Calculated properties

Q: What does RPBE give for Mn diffusion along the Σ5 (001) twist grain boundary in fcc Cu (remark: the same calculation in r2SCAN missed its lab check)?
A: The activation energy for migration of the Mn–vacancy pair on Cu sites along [310] is 0.31 eV.

Q: What does ωB97M-V//r2SCAN+rVV10 give for the reaction Sc* + 3 F* + 2 Ga(NMe2)3(g) → Sc vacancy + ScF(NMe2)2(g) + 2 GaF(NMe2)2(g) at a top Sc atom (originally bonded to 6 F) on ScF₃(100) (6-fold coordinated site) (1.62 nm² cell) (remark: r2SCAN+rVV10 missed its lab check on which materials etch; includes a rearrangement of the surface; the vacancy's form may be peculiar to r2SCAN+rVV10)?
A: The energy of the overall reaction per atom removed is 5.84 eV.

Q: What does r2SCAN+rVV10 give for a lone Cu adatom on biaxially stretched single-layer WS₂ (3% tensile strain)?
A: The nearest-neighbour distance to S at the saddle point for the most facile hop is 2.24 Å, the height above the topmost atom of the clean surface at the saddle point of the lowest-barrier hop is 1.53 Å, the Bader charge at the transition state of the lowest-barrier hop is 0.33 e and the abs(ms) of the adatom from Hirshfeld partitioning, saddle point of the lowest-barrier hop is 0.40 μ_B.

Task: estimate the ωB97X-D3(BJ) result for the reactant complex of the gas-phase oxidative addition RhCl(PF3) + PH3 → RhH(PH2)Cl(PF3) (triplet).
Answer: d(P–H) for the bond broken by the reaction 1.41 Å, Mayer bond order of the reaction's scissile P–H bond 0.96, Rh–P distance (bond formed in the reaction) 2.36 Å, MBO of the Rh–P bond that forms in the reaction 0.73, Rh–H distance (bond formed in the reaction) 3.22 Å and MBO of the Rh–H bond that forms in the reaction 0.00

Task: estimate the RPBE//r2SCAN+rVV10 result for the ligand transfer F* + AlCl(CH3)2 → CH3* + AlFCl(CH3), which hands CH3 to a top Ga atom (originally bonded to 3 N and 3 F) on 3/4-ML F-covered GaN(0001) (ML = one F per top Ga) (1.40 nm² cell) (remark: not checked against measurements; other bonds change too; the polar slab has an unscreened field).
Answer: adsorption energy E_ads prior to reaction, with negative values for exothermic adsorption -1.59 eV, reaction energy at infinite separation of both reactants and products -0.72 eV and desorption energy of the volatile product 1.99 eV

Q: What does PBEsol ΔSCF on r2SCAN+rVV10 geometries give for a C atom (bonded to 3 H and N; one of 8 alike) of intact adsorbed Hf(NMe2)4 on Si₀.₅Ge₀.₅(100) passivated with OH on the Si end and H on the Ge end of every dimer, switching sides from one dimer to the next in the row (coverage 0.82 per nm²) (remark: not checked against measurements; one random arrangement of the alloy; at best metastable, as a reacted form is lower)?
A: The core-level C 1s binding-energy shift relative to C bonded to 3 H and N in gaseous Hf(NMe2)4, a mean over 8 such atoms is -0.53 eV.

Q: What does r2SCAN-D4//ωB97X-D3(BJ) give for the vapor-phase conversion of RuOF₄ and SiH₂I₂ into RuOF₃I and SiH₂FI by exchange of ligands (remark: not checked against measurements)?
A: The ΔH_rxn at 298 K is -124.1 kJ/mol.

Q: What does GGA-PBEsol give for the band of the bend of SH bonded to three Mo (the higher in wavenumber of 2 such; one mode per cell) at the reacting site after the step H2S → SH* + H* (H2S dissociates at a bond to H) on half a monolayer of O in threefold-hollow sites on Mo(110), 2×1 (1.1 nm² cell) (remark: not checked against measurements; the product may have lower forms)?
A: The surface-normal component of the infrared intensity per cell is 7.3 km/mol.

Task: estimate the HISS result for a near-interface Si vacancy in SiO₂/Si₀.₇₅Ge₀.₂₅(001) with the Si₀.₇₅Ge₀.₂₅ strained to match Si (2.2 Å into the Si0.75Ge0.25 from interface 1, at a site bonded to 1 Ge + 3 Si) (remark: one site in one model; includes a wider rearrangement of the stack; the carrier is trapped on other atoms nearby; its rebonding leaves an atom further out short of a bond; not converged with the cell's size; the same calculation in HSE06 missed its lab check).
Answer: Et − Ev (0/-1), Si₀.₇₅Ge₀.₂₅ 1.02 eV

Task: estimate the LDA + Landauer transport result for Co substituting for Al at the Σ9 (221)[1-10] symmetric tilt grain boundary in CsCl-type RuAl (3.75 solute atoms per nm²) (remark: the same calculation in r2SCAN missed its lab check on pure metals' clean boundaries; what a magnetic solute adds depends strongly on the functional; may not be converged).
Answer: increase in resistance-area product over the clean boundary 0.358 fΩ m², RA product 1.17 fΩ m², R̄ 61.8 % and Landauer–Büttiker conductance per unit area 0.5268 ×10¹⁵ S/m²

Task: estimate the r2SCAN on HSE06 geometries result for the point defect Pd_Zr in monoclinic zirconia (#14) (charge -1, spin 1/2, about C1 symmetry, nucleus: O with 3 Zr at 2.09 to 2.20 Å and 1 Pd at 2.25 Å, 2.25 Å from the atom with the most spin) (remark: in a test radical the isotropic part was over 25% off the all-electron value).
Answer: isotropic ¹⁷O HFCC -76.4 MHz and anisotropic ¹⁷O hyperfine coupling constant b (A∥ = a + 2b) -16.4 MHz

Task: estimate the RPBE result for the point defect Cᵢ in titanium disilicide (#70) (with a the shortest axis and c the longest) (remark: not checked against measurements).
Answer: formation energy above that of the most favorable C site, at the Si-rich extreme where the formation energy of a native defect falls to zero 0.09 eV

Task: estimate the LAK on r2SCAN geometries result for an In atom (bonded to 5 O at 2.07 to 2.22 Å) in amorphous In2O3 (defect-free, quenched sample 5) (remark: such values missed their lab check, which had only other elements; a learned potential made the glass).
Answer: ¹¹⁵In nuclear quadrupole coupling constant (C_Q) 120 MHz

Q: What does HSE give for an ordinary C-O bond near the interface of SiO₂ with 4H-SiC(11̄00) (0.4 Å into the amorphous SiO2 from interface 1, total charge 0, reaction: C-O + H2O → C-OH + H-O) (remark: one path at one site in one model; may include a change elsewhere in the stack; the products have a lower arrangement; not checked against measurements)?
A: The formation energy of the final state from the neutral site and gas-phase H₂O is 1.21 eV.

Task: estimate the r2SCAN+rVV10 result for polar orthorhombic (Pca21) ZrO2 with Sn on 6.25% of the cation sites ((111) film at 0% biaxial strain, one quasi-random Zr30Sn2O64 cell, uniform polarization reversal through the tetragonal structure).
Answer: V‡ per cation site 34.03 Å^3 and theoretical E_gap (at the transition state) 4.44 eV

Task: estimate the r²SCAN result for Cd on Mo's site in Mo3Al (Pm-3n) (rich limits set by the pure elements or spontaneous vacancies, ignoring other compounds) (remark: not checked against measurements).
Answer: solution energy of Cd under Mo-rich conditions, relative to bulk Cd 2.66 eV and solution energy of Cd under Al-rich conditions, relative to bulk Cd 2.32 eV

Task: estimate the harmonic transition-state theory on r2SCAN+rVV10//rev-vdW-DF2 result for the reaction of adsorbed SiH₄ with adsorbed F to give adsorbed SiH₃ and adsorbed HF on Rh(111) pre-covered with 11.9 F atoms per nm² (1.01 nm² cell) (remark: the same calculation in rev-vdW-DF2 missed its lab check on clean surfaces' barriers; it may split as it lands; a lower path, on which other bonds change too, may exist; the slab's lower magnetic state isn't used).
Answer: log10 of the forward reaction rate per site in s⁻¹ at unit coverages and 200 °C 4.9, log10 of the forward reaction rate per site in s⁻¹ at unit coverages and 300 °C 6.1 and log10 of the forward reaction rate per site in s⁻¹ at unit coverages and 400 °C 7.0

Task: estimate the binary-encounter-Bethe (BEB) theory on G0W0 levels//ωB97X-D3(BJ) result for gaseous AlMe2(OiPr) (name: isopropoxodimethylaluminium (DMAI)) (remark: not checked against measurements).
Answer: total ionization cross section at an incident electron energy of 12 eV 0.511 Å², total ionization cross section at an incident electron energy of 15 eV 2.44 Å², total ionization cross section at an incident electron energy of 20 eV 7.14 Å², total ionization cross section at an incident electron energy of 30 eV 13.8 Å², total ionization cross section at an incident electron energy of 50 eV 19.1 Å² and total ionization cross section at an incident electron energy of 70 eV 20.1 Å²

Q: What does r2SCAN+rVV10 on r2SCAN geometries give for Mo interstitial in a-MgSiO₃ (charge +3, Fermi level at mid-gap, mean over cells' lowest sites) (remark: not checked against measurements; a learned potential made the glass)?
A: The solution energy with bulk molybdenum as the reference state is 2.73 eV and the dissolution energy with respect to a free Mo atom is -3.26 eV.

Task: estimate the HSE06 ΔSCF result for a Ga atom (bonded to 3 N at 1.85 to 1.88 Å; 2.4 Å from the defect's centre; 3.3 Å into the GaN from the interface) at an N vacancy (charge +3; 4.4 Å into the GaN from the interface) in a stack of SiO₂ on (11̄00) GaN (remark: atoms' shifts narrowly missed their lab check; one small model of the interface).
Answer: EB(Ga 2p) − ⟨EB⟩(Ga 2p inside defect-free GaN) 2.20 eV

Q: What does DD-r2SCAN give for diffusion of the S_O-V_O complex in α-quartz germanium dioxide (path: the lowest for long-range travel along one line, charge +2) (remark: a rival form or path lies close; depends on the cell's size; not checked against measurements)?
A: The lowest principal component of the activation elastic dipole tensor, transition state minus the orientation average of the ground state (positive if the crystal expands) is -19.9 eV, the intermediate principal value of the saddle-point elastic dipole tensor relative to the orientation-averaged ground state (positive = expansive) is 1.2 eV and the largest eigenvalue of ΔPij = Pij(saddle) − ⟨Pij(ground state)⟩ averaged over orientations (positive for lattice expansion) is 8.0 eV.

Task: estimate the HSE06-D3(BJ)//r2SCAN+rVV10 result for the ligand transfer F* + AlCl3 → Cl* + AlFCl2, which hands Cl to a top Al atom (originally bonded to 4 F and 2 O) on amorphous AlOF (1.39 nm² cell) (remark: not checked against measurements; one site of one small amorphous model; the starting site has a lower form).
Answer: energy of the lowest-energy bound state located relative to the separated reactants -2.34 eV and ΔE_reaction, most strongly bound state found to noninteracting products 2.38 eV

Task: estimate the rev-vdW-DF2 result for Si₂H₆(ads) → SiH₃SiH₂(ads) + H(ads) on MoSi₂(112) (tetragonal, Si termination, Br precoverage 6.5 nm⁻²) (1.24 nm² cell) (remark: this method missed its lab check on clean surfaces' barriers; the layer has a lower arrangement that the search missed; the surface itself rearranges; it binds differently on the clean surface).
Answer: transition-state energy relative to that on the clean surface, both referenced to the gas phase 0.53 eV

Q: What does RPBE on rescaled r2SCAN geometries give for the point defect Pᵢ in niobium trialuminide (#139) (under 1 bar of P2, if no compound forms) (remark: not checked against measurements)?
A: The base-10 logarithm of the solid solubility of phosphorus at 100 °C in atoms per matrix atom is -48.4, the base-10 logarithm of the solid solubility of phosphorus at 400 °C in atoms per matrix atom is -28.9 and the base-10 logarithm of the solid solubility of phosphorus at 800 °C in atoms per matrix atom is -19.7.

Task: estimate the r²SCAN result for Si self-diffusion in bulk diamond-cubic Si (charge 0) (remark: not checked against measurements; not relaxed in its magnetic state).
Answer: V_Si formation energy 4.06 eV

Task: estimate the RPBE//r2SCAN+rVV10 result for the ligand transfer F* + BCl3 → Cl* + BFCl2, which hands Cl to a top Al atom (originally bonded to 2 O and 2 F; already with 1 Cl in place of as many F) on F-terminated α-Al₂O₃(0001) (10.2 F/nm²) (1.37 nm² cell) (remark: r2SCAN+rVV10 missed its lab check on barriers; a lower path may exist; the saddle may be that of another motion; the starting surface has a lower form).
Answer: E(TS) − E(adsorbed state) 2.81 eV, ETS relative to the separated reactants 3.24 eV, reverse activation energy from the adsorbed products 2.19 eV and overall energy barrier, desorption included (largest energy rise from any state to any later state) 3.24 eV

Task: estimate the r2SCAN with HSE06 band edges result for the point defect H_As in ordered In₀.₂₅Al₀.₇₅As (#215) (an ordered alloy, in the growth that favours it most, with chemical potentials relative to the elements of -0.71 eV for H and -0.78 eV for As) (remark: not checked against measurements).
Answer: energy of formation for net charge +2 with the electron chemical potential at the VBM 1.80 eV, energy of formation for net charge +1 with the electron chemical potential at the VBM 2.76 eV, energy of formation for net charge 0 with the electron chemical potential at the VBM 3.20 eV, energy of formation for net charge -1 with the electron chemical potential at the VBM 4.72 eV, energy of formation for net charge -2 with the electron chemical potential at the VBM 6.53 eV and formation energy with the Fermi level at midgap 3.20 eV

Task: estimate the r2SCAN with semicore states result for a Zn atom (bonded to 4 O at 1.94 to 1.99 Å) in amorphous In-Zn oxide (In:Zn = 1:5) (defect-free, quenched sample 4) (remark: such values missed their lab check; a learned potential made the glass).
Answer: zinc-67 quadrupolar coupling C_Q 8.9 MHz

Q: What does rev-vdW-DF2 give for HfCp2Cl adsorbed on Hf/N-terminated HfN(100)?
A: The Bader charge on the adsorbate (net) is -1.05 e, the work function change upon adsorption at one adsorbate per 1.54 nm² is 0.14 eV and the largest harmonic frequency of the adsorbed species is 3146 cm⁻¹.

Task: estimate the dielectric-dependent range-separated hybrid r2SCAN result for Bi_Mo point defect in suspended monolayer 2H-MoTe₂ (remark: a charge is only barely stable).
Answer: favored charge state with the Fermi energy at the gap centre 0.00 e, q_max (stable charge states) 1 e and smallest stable q (signed) -2 e

Task: estimate the rev-vdW-DF2 result for adsorbed AlH(CH₃)₂ splitting into adsorbed AlH(CH₃) and CH₃ on Al/Ni-terminated NiAl(110) predosed with 1.2 iPr-dad per nm² (1.64 nm² cell, iPr-dad: 1,4-diisopropyl-1,4-diazabutadiene).
Answer: length of the breaking Al-C bond in the transition state 2.96 Å, magnitude of the imaginary frequency at the transition state in the rigid-slab approximation 64 cm⁻¹, transition-state net Bader charge of the adsorbate -0.09 e and zero-point energy correction to the forward activation energy -0.01 eV

Task: estimate the DD-r2SCAN result for the point defect Re_Ga in monoclinic gallium oxide (on the Ga site with 6 O neighbours at a mean 2.00 Å, net spin 1 μB at charge +3 and 2 μB at charge +2).
Answer: configuration coordinate displacement ΔQ for the +3/+2 transition 2.27 amu^½ Å and peak atomic displacement for the +3/+2 charge-state pair 0.14 Å